DFT results

| crystal | space group | system | method | remark | result |
|---|---|---|---|---|---|
| Co2Pt2NiAl | C2/m | +3% uniaxial strain along [001] | GGA-PBEsol | - | longest distance from Al to its first shell of neighbours 2.686 Å; mean transverse strain -0.870 % |
| Ba2Mg4Cu2ZnCd | P4mm | - | PET-OMat-S (machine-learned potential) | without LO-TO splitting | top optical phonon 214 cm⁻¹ |